DFT results

compound & symmetry & system & method & remark & result \\
\hline
ordered Mg₀.₂₅Zn₀.₇₅O & Pmc2₁ & substitutional P impurity at the O site (site 3 of 4), substituted fraction x = 1/16 & HSE06 & - & calculated gap between filled and empty levels 0.000 eV \\
Ag2Al3 & P-3m1 & - & PBEsol & - & volume 17 Å³/atom \\
Ru₅Pt & P6̄2m & neutral missing Ru atom (next to 3 Pt and 9 Ru), 36-atom host supercell & PBEsol & - & density of states within about 0.4 eV of the Fermi level 0.942 states/eV per atom \\
Ti₅Ge & Cmmm & - & LDA & - & density of states within about 0.2 eV of the Fermi level 1.150 states/eV per atom \\
BaH₂Cu₃V₂O₁₀ & C2/m & substitutional P impurity at the O site (site 1 of 4), substituted fraction x = 1/20 & optB88-vdW & not the ground state; doubtful: the moment doesn't fit the electron count, so bands are partly filled on this k-mesh & net spin moment of the cell 1.331 μB; largest spin moment on one atom 0.479 μB \\
BiIn₃S₆ & P2₁/m & (010) facet, 7.7 Å slab & HISS+SOC & - & calculated band gap 2.5 eV \\
Fe₂CoNi₄ & R3m & (112̄0) facet, 4.9 Å slab & PBEsol & - & surface energy 2.7 J/m2 \\
NbCoAl & I4mm & substitutional Mn impurity at the Nb site, substituted fraction x = 1/9 & PBEsol & - & substitution energy 0.4 eV \\
FeAl₃ & P4₂/mnm & - & M05-2X & - & calculated widest gap near the Fermi level 2.268 eV; calculated gap between filled and empty levels 2.268 eV \\
Ga₆PSb₅ & Pm & - & LDA & - & density of states within about 0.4 eV of the Fermi level 0.058 states/eV per atom \\
Ba2HgS3 & Pnma & neutral S vacancy (site 2 of 3), 48-atom cell & r²SCAN & - & calculated widest gap near the Fermi level 1.513 eV; calculated gap between filled and empty levels 1.513 eV \\
IrRh2Co4 & C2/m & - & r²SCAN & - & net magnetic moment 1.4 μB/atom \\
Cd2Zn4STeSe4 & Cm & - & HSE06 & - & volume 25 Å³/atom \\
ordered Hf₀.₅Ti₀.₅Ir₂Zn & P4/mmm & substitutional Zr impurity at the Ti site, substituted fraction x = 1/4 & vdW-DF2 & doubtful: it includes the strain energy of another functional's geometry & substitution energy 0.0 eV \\
LaNiSb & P63/mmc & (11-20) surface, 4.4 Å film & HSEsol & doubtful: this k-mesh is coarse for a metal & electron affinity 3.5 eV \\
Lu₂Te₃ & Fddd & (001) facet, 6.3 Å slab & PBEsol & - & surface energy 0.5 J/m2 \\